Simulation summary

Task: estimate the r2SCAN+rVV10 result for ZnIn2SnN4 (space group Pmn21).
Answer: average volume per atom 14.4 Å³ per atom